Calculated properties

At the harmonic transition-state theory on RPBE//rev-vdW-DF2 level, the dissociation of adsorbed NH2NH into adsorbed NH2N and H on Ru(0001) shows a decadic logarithm of the forward rate coefficient in s⁻¹ at 200 °C of 1.5, a decadic logarithm of the forward rate coefficient in s⁻¹ at 300 °C of 3.7, a decadic logarithm of the forward rate coefficient in s⁻¹ at 400 °C of 5.2 and a log₁₀(k_−1/s⁻¹), reverse step, per site with θ = 1 for each reacting adsorbate, T = 300 °C of 0.9.
According to harmonic transition-state theory on r²SCAN+rVV10//rev-vdW-DF2, the reaction MoHCp(CO)3* + O* → MoH(CO)3* + cyclo[CH(O)CHCHCHCH]* on Mo(110) (remark: the same calculation in rev-vdW-DF2 missed its lab check on barriers; only an estimate, as no saddle converged) has a log10(kf/s⁻¹) at 200 °C, per site at unit coverages of -19.4, a log10(kf/s⁻¹) at 300 °C, per site at unit coverages of -13.7, a log10(kf/s⁻¹) at 400 °C, per site at unit coverages of -9.6 and a log₁₀(k_−1/s⁻¹), reverse step, per site with θ = 1 for each reacting adsorbate, T = 300 °C of -2.4.